Within Meep, on r2SCAN with the gap of HSE06, Ni$_{2}$MnS$_{3}$ (P6$_{3}$/mmc, No. 194) is found to have an extinction ratio of the wire-grid polariser at a wavelength of 193 nm of 37.9 dB and a wire-grid transmittance T at λ = 193 nm of 27 %.
Within an index that was given by hand, Ti$_{2}$VO$_{6}$ (P4$_{2}$/mnm, No. 136) (gap: HSE06, wavelength: 193, period: 100, width: 30, height: 150) (remark: with an index that was given by hand) is found to have an extinction ratio of the wire-grid polariser at a wavelength of 193 nm of 53.1 dB, a wire-grid transmittance T at λ = 193 nm of 28 %, a real part of the film's complex refractive index at 193 nm of 2.19 and a film k at 193 nm of 1.18.
Within Meep, on r2SCAN with the gap of HSE06, Ge2As2S7 (P-1) is found to have an extinction ratio of the wire-grid polariser at a wavelength of 193 nm of 34.7 dB and a wire-grid transmittance T at λ = 193 nm of 24 %.
Within Meep, on r2SCAN with the gap of HSE06, SrMgZnN2 (P3) is found to have an extinction ratio of the wire-grid polariser at a wavelength of 193 nm of 50.2 dB and a wire-grid transmittance T at λ = 193 nm of 28 %.
MgPdF6 (R-3) was studied in Meep, on r2SCAN with the gap of HSE06, where its extinction ratio of the wire-grid polariser at a wavelength of 193 nm equals 28.7 dB and its wire-grid transmittance T at λ = 193 nm equals 31 %.
BaOs2Si2 (Fddd) (gap: HSE06, wavelength: 193, period: 100, width: 30, height: 150) was studied in Meep, on r2SCAN, where its extinction ratio of the wire-grid polariser at a wavelength of 193 nm equals 26.5 dB and its wire-grid transmittance T at λ = 193 nm equals 28 %.
LaGd$_{4}$Y$_{3}$O$_{8}$Te$_{2}$F$_{4}$ (P4mm, No. 99) was studied in Meep, on r2SCAN with the gap of HSE06, where its extinction ratio of the wire-grid polariser at a wavelength of 193 nm equals 41.2 dB and its wire-grid transmittance T at λ = 193 nm equals 29 %.
Dy$_{6}$BiO$_{12}$ (R$\bar{3}$, No. 148) was studied in Meep, on r2SCAN with the gap of HSE06, where its extinction ratio of the wire-grid polariser at a wavelength of 193 nm equals 1.9 dB and its wire-grid transmittance T at λ = 193 nm equals 86 %.
Within Meep, on r2SCAN with the gap of HSE06, ScGaTi$_{2}$TaSbO$_{12}$ (Cm, No. 8) is found to have an extinction ratio of the wire-grid polariser at a wavelength of 193 nm of 29.9 dB and a wire-grid transmittance T at λ = 193 nm of 31 %.
CaDy$_{3}$Ni$_{6}$P$_{6}$O$_{2}$ (P4mm, No. 99) was studied in Meep, on r2SCAN, where its extinction ratio of the wire-grid polariser at a wavelength of 193 nm equals 38.8 dB and its wire-grid transmittance T at λ = 193 nm equals 27 %.
Within Meep, on r2SCAN with the gap of HSE06, LiBaInS3 (Cmcm) is found to have an extinction ratio of the wire-grid polariser at a wavelength of 193 nm of 30.2 dB and a wire-grid transmittance T at λ = 193 nm of 27 %.
Within Meep, on r2SCAN, Ca5MgZn8O2N8 (P63mc) (gap: own, wavelength: 193, period: 100, width: 30, height: 150) is found to have an extinction ratio of the wire-grid polariser at a wavelength of 193 nm of 35.8 dB and a wire-grid transmittance T at λ = 193 nm of 28 %.
Within Meep, on r2SCAN with the gap of HSE06, RbBa2Zr2N4F (I4/mmm) is found to have an extinction ratio of the wire-grid polariser at a wavelength of 193 nm of 35.4 dB and a wire-grid transmittance T at λ = 193 nm of 29 %.
Within Meep, on r2SCAN with the gap of HSE06, CsSrInS$_{3}$ (Cmcm, No. 63) is found to have an extinction ratio of the wire-grid polariser at a wavelength of 193 nm of 38.9 dB and a wire-grid transmittance T at λ = 193 nm of 26 %.
Within Meep, on r2SCAN with the gap of HSE06, Ba$_{3}$Nb$_{6}$Si$_{4}$O$_{26}$ (P31m, No. 157) is found to have an extinction ratio of the wire-grid polariser at a wavelength of 193 nm of 39.0 dB and a wire-grid transmittance T at λ = 193 nm of 28 %.
SrZnOSe (Cmcm, No. 63) was studied in Meep, on r2SCAN with the gap of HSE06, where its extinction ratio of the wire-grid polariser at a wavelength of 193 nm equals 35.0 dB and its wire-grid transmittance T at λ = 193 nm equals 25 %.
Mg$_{3}$GeSe$_{4}$ (P4/nmm, No. 129) was studied in Meep, on r2SCAN+rVV10 with the gap of HSE06, where its extinction ratio of the wire-grid polariser at a wavelength of 193 nm equals 27.0 dB and its wire-grid transmittance T at λ = 193 nm equals 29 %.
Within Meep, on r2SCAN+rVV10 with the gap of HSE06, Ba$_{2}$OS (R$\bar{3}$m, No. 166) is found to have an extinction ratio of the wire-grid polariser at a wavelength of 193 nm of 25.9 dB and a wire-grid transmittance T at λ = 193 nm of 29 %.
Within Meep, on r2SCAN with the gap of HSE06, ZnFe$_{2}$S$_{3}$ (Cmc2$_{1}$, No. 36) is found to have an extinction ratio of the wire-grid polariser at a wavelength of 193 nm of 31.2 dB and a wire-grid transmittance T at λ = 193 nm of 31 %.
LiZn$_{5}$Sn$_{5}$VN$_{12}$ (Pc, No. 7) was studied in Meep, on r2SCAN with the gap of HSE06, where its extinction ratio of the wire-grid polariser at a wavelength of 193 nm equals 38.4 dB and its wire-grid transmittance T at λ = 193 nm equals 26 %.
La$_{2}$HPO$_{2}$ (Cmcm, No. 63) was studied in Meep, on r2SCAN+D4 with the gap of HSE06, where its extinction ratio of the wire-grid polariser at a wavelength of 193 nm equals 37.2 dB and its wire-grid transmittance T at λ = 193 nm equals 23 %.
Within Meep, on r2SCAN+U with the gap of HSE06, CuTiO$_{3}$ (Cm, No. 8) is found to have an extinction ratio of the wire-grid polariser at a wavelength of 193 nm of 27.0 dB and a wire-grid transmittance T at λ = 193 nm of 28 %.
Within Meep, on r2SCAN with the gap of HSE06, PbHfO$_{3}$ (R$\bar{3}$, No. 148) is found to have an extinction ratio of the wire-grid polariser at a wavelength of 193 nm of 46.8 dB and a wire-grid transmittance T at λ = 193 nm of 27 %.
Sc3MgN (Pm-3m) was studied in Meep, on r2SCAN, where its extinction ratio of the wire-grid polariser at a wavelength of 193 nm equals 11.6 dB and its wire-grid transmittance T at λ = 193 nm equals 24 %.
Within Meep, on r2SCAN+rVV10 with the gap of HSE06, La$_{2}$O$_{2}$Te (I4/mmm, No. 139) is found to have an extinction ratio of the wire-grid polariser at a wavelength of 193 nm of 38.7 dB and a wire-grid transmittance T at λ = 193 nm of 25 %.
CaAg$_{2}$S$_{2}$ (P$\bar{3}$m1, No. 164) (gap: HSE06, wavelength: 193, period: 100, width: 30, height: 150) was studied in an index that was given by hand (remark: with an index that was given by hand), where its extinction ratio of the wire-grid polariser at a wavelength of 193 nm equals 58.0 dB, its wire-grid transmittance T at λ = 193 nm equals 28 %, its real part of the film's complex refractive index at 193 nm equals 2.22 and its film k at 193 nm equals 1.16.
Hf$_{2}$AsN$_{2}$ (R$\bar{3}$m, No. 166) was studied in Meep, on r2SCAN, where its extinction ratio of the wire-grid polariser at a wavelength of 193 nm equals 21.2 dB and its wire-grid transmittance T at λ = 193 nm equals 29 %.
Within Meep, on r2SCAN with the gap of HSE06, LiGaS$_{2}$ (I$\bar{4}$2d, No. 122) is found to have an extinction ratio of the wire-grid polariser at a wavelength of 193 nm of 38.7 dB and a wire-grid transmittance T at λ = 193 nm of 18 %.
Pd$_{3}$Pt$_{2}$GaI$_{2}$ (I$\bar{4}$m2, No. 119) was studied in Meep, on r2SCAN, where its extinction ratio of the wire-grid polariser at a wavelength of 193 nm equals 28.7 dB and its wire-grid transmittance T at λ = 193 nm equals 28 %.
Within Meep, on r2SCAN with the gap of HSE06, Ba$_{3}$Sr$_{2}$Ge$_{2}$N$_{6}$ (C2/c, No. 15) is found to have an extinction ratio of the wire-grid polariser at a wavelength of 193 nm of 40.6 dB and a wire-grid transmittance T at λ = 193 nm of 26 %.
Within Meep, on r2SCAN+U with the gap of HSE06, Nd$_{2}$CuO$_{4}$ (Cmce, No. 64) is found to have an extinction ratio of the wire-grid polariser at a wavelength of 193 nm of 5.6 dB and a wire-grid transmittance T at λ = 193 nm of 67 %.
TiSb$_{2}$O$_{5}$ (C2/c, No. 15) was studied in Meep, on r2SCAN+rVV10 with the gap of HSE06, where its extinction ratio of the wire-grid polariser at a wavelength of 193 nm equals 37.6 dB and its wire-grid transmittance T at λ = 193 nm equals 22 %.